DFT results

Within LC-ωPBE, Sr2Al4Te5Se3 (space group P1) (remark: doubtful: it includes the strain energy of another functional's geometry) is found to have a mixing energy relative to SrAl2Te4 and SrAl2Se4 in the P4/nbm structure of 19.13 meV per atom.